r2SCAN shifted to the HSE06 gap+SOC gives orthorhombic FrNa5As2 (francium sodium arsenide) (No. 71) a n_∞ of 2.88, a high-frequency relative permittivity of 8.30, a n(589 nm) of 2.95, a birefringence in the long-wavelength limit of 0.120, a birefringence Δn at 589 nm of 0.531 and a threshold energy for direct absorption of 1 per micrometer of 0.44 eV.
r2SCAN+rVV10 shifted to the HSE06 gap gives monoclinic Ca4HgBr8 (calcium mercury bromide) (No. 12) a n_∞ of 1.81, a high-frequency relative permittivity of 3.26, a n(589 nm) of 1.85, a birefringence in the long-wavelength limit of 0.019, a birefringence Δn at 589 nm of 0.023 and an Abbe's number of 28.
r2SCAN+rVV10 shifted to the HSE06 gap predicts that orthorhombic Cs2VSe3 (cesium vanadium selenide) (No. 63) has a n_∞ of 2.46, a high-frequency relative permittivity of 6.08, a n(589 nm) of 2.62, a birefringence in the long-wavelength limit of 0.421, a birefringence Δn at 589 nm of 0.253 and a threshold energy for direct absorption of 1 per micrometer of 1.51 eV.
r2SCAN+U shifted to the HSE06 gap predicts that triclinic Fe4MgO16P4 (No. 2) has a n_∞ of 1.69, a high-frequency relative permittivity of 2.87, a n(589 nm) of 1.74, a birefringence in the long-wavelength limit of 0.076, a birefringence Δn at 589 nm of 0.094 and a threshold energy for direct absorption of 1 per micrometer of 2.92 eV.
r2SCAN+rVV10 shifted to the HSE06 gap gives NaCu2TeCl8 (P-1) a n_∞ of 2.43, a high-frequency relative permittivity of 5.93, a n(589 nm) of 2.10, a birefringence in the long-wavelength limit of 0.755, a birefringence Δn at 589 nm of 0.266 and a threshold energy for direct absorption of 1 per micrometer of 0.87 eV.
r2SCAN shifted to the HSE06 gap predicts that trigonal BeCaHSb (No. 156) has a n_∞ of 2.95, a high-frequency relative permittivity of 8.68, a n(589 nm) of 3.32, a birefringence in the long-wavelength limit of 0.247, a birefringence Δn at 589 nm of 0.357 and a threshold energy for direct absorption of 1 per micrometer of 2.51 eV.
r2SCAN shifted to the HSE06 gap gives K2LaBiO4 (P2/m) a n_∞ of 2.06, a high-frequency relative permittivity of 4.26, a n(589 nm) of 2.14, a birefringence in the long-wavelength limit of 0.146, a birefringence Δn at 589 nm of 0.162 and an Abbe's number of 19.
r2SCAN+rVV10 shifted to the HSE06 gap gives rhombohedral K2CdSnBr6 (potassium cadmium tin bromide) (No. 146) a n_∞ of 2.01, a high-frequency relative permittivity of 4.05, a n(589 nm) of 2.14, a birefringence in the long-wavelength limit of 0.023, a birefringence Δn at 589 nm of 0.025 and a threshold energy for direct absorption of 1 per micrometer of 3.06 eV.
r2SCAN+rVV10 shifted to the HSE06 gap predicts that RbScTe2 (P63/mmc) has a n_∞ of 2.61, a high-frequency relative permittivity of 6.81, a n(589 nm) of 3.12, a birefringence in the long-wavelength limit of 0.219, a birefringence Δn at 589 nm of 0.559 and a threshold energy for direct absorption of 1 per micrometer of 2.28 eV.
r2SCAN+rVV10 shifted to the HSE06 gap gives cubic Cs2YInI6 (cesium yttrium indium iodide) (No. 225) a n_∞ of 2.02, a high-frequency relative permittivity of 4.08, a n(589 nm) of 2.14, an Abbe's number of 11, a threshold energy for direct absorption of 1 per micrometer of 3.12 eV and a theoretical excess of the optical onset over the energy gap of 0.19 eV.
r2SCAN shifted to the HSE06 gap gives monoclinic MgNa4Se6Si2 (No. 5) a n_∞ of 2.23, a high-frequency relative permittivity of 4.96, a n(589 nm) of 2.34, a birefringence in the long-wavelength limit of 0.128, a birefringence Δn at 589 nm of 0.147 and an Abbe's number of 15.
r2SCAN+U shifted to the HSE06 gap gives rhombohedral PrUO4 (praseodymium uranium oxide) (No. 166) a n_∞ of 2.18, a high-frequency relative permittivity of 4.76, a n(589 nm) of 2.25, a birefringence in the long-wavelength limit of 0.108, a birefringence Δn at 589 nm of 0.124 and an Abbe's number of 22.
r2SCAN+U shifted to the HSE06 gap predicts that triclinic BaC2CoO6 (No. 2) has a n_∞ of 1.71, a high-frequency relative permittivity of 2.91, a n(589 nm) of 1.73, a birefringence in the long-wavelength limit of 0.182, a birefringence Δn at 589 nm of 0.194 and an Abbe's number of 53.
r2SCAN shifted to the HSE06 gap predicts that avogadrite (BF4K) has a n_∞ of 1.35, a high-frequency relative permittivity of 1.83, a n(589 nm) of 1.36, a birefringence in the long-wavelength limit of 0.003, a birefringence Δn at 589 nm of 0.003 and an Abbe's number of 160. Measurements on it find a refractive index of 1.3 (avogadrite, at 589 nm) and a size of the birefringence of 0.001.
r2SCAN shifted to the HSE06 gap gives monoclinic Ca2LiN3Si (No. 14) a n_∞ of 2.13, a high-frequency relative permittivity of 4.55, a n(589 nm) of 2.20, a birefringence in the long-wavelength limit of 0.017, a birefringence Δn at 589 nm of 0.021 and an Abbe's number of 22.
r2SCAN+rVV10 shifted to the HSE06 gap gives triclinic C19H16N2O4 (No. 1) a n_∞ of 1.88, a high-frequency relative permittivity of 3.55, a n(589 nm) of 1.98, a birefringence in the long-wavelength limit of 0.618, a birefringence Δn at 589 nm of 0.780 and a threshold energy for direct absorption of 1 per micrometer of 3.18 eV.
r2SCAN shifted to the HSE06 gap+SOC predicts that tetragonal LiUO2(PO4)·4H2O (No. 85) has a n_∞ of 1.59, a high-frequency relative permittivity of 2.54, a n(589 nm) of 1.61, a birefringence in the long-wavelength limit of 0.088, a birefringence Δn at 589 nm of 0.086 and an Abbe's number of 50.
r2SCAN+rVV10 shifted to the HSE06 gap gives triclinic C6H11N3O6 (No. 2) a n_∞ of 1.65, a high-frequency relative permittivity of 2.72, a n(589 nm) of 1.68, a birefringence in the long-wavelength limit of 0.327, a birefringence Δn at 589 nm of 0.360 and an Abbe's number of 33.
r2SCAN+rVV10 shifted to the HSE06 gap predicts that monoclinic BaTa2S6 (barium tantalum sulfide) (No. 12) has a n_∞ of 2.71, a high-frequency relative permittivity of 7.34, a n(589 nm) of 3.27, a birefringence in the long-wavelength limit of 0.179, a birefringence Δn at 589 nm of 0.515 and a threshold energy for direct absorption of 1 per micrometer of 2.11 eV.
r2SCAN+rVV10 shifted to the HSE06 gap predicts that triclinic C16H15N2O3P (No. 2) has a n_∞ of 1.79, a high-frequency relative permittivity of 3.19, a n(589 nm) of 1.84, a birefringence in the long-wavelength limit of 0.335, a birefringence Δn at 589 nm of 0.384 and an Abbe's number of 20.
r2SCAN+U+rVV10 shifted to the HSE06 gap gives trigonal NaScVBr6 (sodium scandium vanadium bromide) (No. 163) a n_∞ of 1.91, a high-frequency relative permittivity of 3.63, a n(589 nm) of 1.96, a birefringence in the long-wavelength limit of 0.037, a birefringence Δn at 589 nm of 0.047 and an Abbe's number of 20.
r2SCAN+U shifted to the HSE06 gap predicts that tetragonal AlCrO6Sb (No. 102) has a n_∞ of 2.24, a high-frequency relative permittivity of 5.00, a n(589 nm) of 2.52, a birefringence in the long-wavelength limit of 0.060, a birefringence Δn at 589 nm of 0.101 and a threshold energy for direct absorption of 1 per micrometer of 2.26 eV.
r2SCAN shifted to the HSE06 gap gives orthorhombic K2PbF4 (potassium lead fluoride) (No. 55) a n_∞ of 1.56, a high-frequency relative permittivity of 2.44, a n(589 nm) of 1.58, a birefringence in the long-wavelength limit of 0.021, a birefringence Δn at 589 nm of 0.022 and an Abbe's number of 41.
r2SCAN+U+rVV10 shifted to the HSE06 gap gives monoclinic F3O3V2 (No. 8) a n_∞ of 2.02, a high-frequency relative permittivity of 4.09, a n(589 nm) of 2.09, a birefringence in the long-wavelength limit of 0.192, a birefringence Δn at 589 nm of 0.230 and an Abbe's number of 19.
r2SCAN shifted to the HSE06 gap predicts that NaBiF4 (P4/mmm) has a n_∞ of 1.65, a high-frequency relative permittivity of 2.73, a n(589 nm) of 1.68, a birefringence in the long-wavelength limit of 0.026, a birefringence Δn at 589 nm of 0.028 and an Abbe's number of 43.
r2SCAN shifted to the HSE06 gap gives monoclinic B5KO9Sr (No. 14) a n_∞ of 1.57, a high-frequency relative permittivity of 2.46, a n(589 nm) of 1.58, a birefringence in the long-wavelength limit of 0.038, a birefringence Δn at 589 nm of 0.039 and an Abbe's number of 81.
r2SCAN+rVV10 shifted to the HSE06 gap predicts that orthorhombic AsGdTe (No. 62) has a n_∞ of 4.16, a high-frequency relative permittivity of 17.3, a n(589 nm) of 4.27, a birefringence in the long-wavelength limit of 0.596, a birefringence Δn at 589 nm of 0.863 and a threshold energy for direct absorption of 1 per micrometer of 0.60 eV.
r2SCAN shifted to the HSE06 gap predicts that monoclinic Sc2Zr2O7 (scandium zirconium oxide) (No. 12) has a n_∞ of 1.91, a high-frequency relative permittivity of 3.64, a n(589 nm) of 1.94, a birefringence in the long-wavelength limit of 0.043, a birefringence Δn at 589 nm of 0.046 and an Abbe's number of 39.
r2SCAN shifted to the HSE06 gap gives monoclinic Cs2Rb3PuO6 (cesium rubidium plutonium oxide) (No. 12) a n_∞ of 1.87, a high-frequency relative permittivity of 3.52, a n(589 nm) of 1.94, a birefringence in the long-wavelength limit of 0.010, a birefringence Δn at 589 nm of 0.014 and an Abbe's number of 15.
r2SCAN shifted to the HSE06 gap gives monoclinic MoO7SeZn2 (No. 4) a n_∞ of 1.93, a high-frequency relative permittivity of 3.74, a n(589 nm) of 1.98, a birefringence in the long-wavelength limit of 0.016, a birefringence Δn at 589 nm of 0.018 and an Abbe's number of 31.
r2SCAN+U shifted to the HSE06 gap gives monoclinic YbNiO3 (ytterbium nickel oxide) (No. 14) a n_∞ of 3.49, a high-frequency relative permittivity of 12.2, a n(589 nm) of 2.49, a birefringence in the long-wavelength limit of 0.227, a birefringence Δn at 589 nm of 0.230 and a threshold energy for direct absorption of 1 per micrometer of 1.30 eV.
r2SCAN+U shifted to the HSE06 gap predicts that monoclinic MgO14P4V3 (No. 14) has a n_∞ of 1.74, a high-frequency relative permittivity of 3.02, a n(589 nm) of 1.76, a birefringence in the long-wavelength limit of 0.023, a birefringence Δn at 589 nm of 0.027 and an Abbe's number of 51.